Within CHGNet 0.3.0 (machine-learned potential), 2H-SiC in P6_3mc (at 10 GPa) is found to have an enthalpy difference with respect to the zincblende (ZB) structure of 4.19 meV per atom.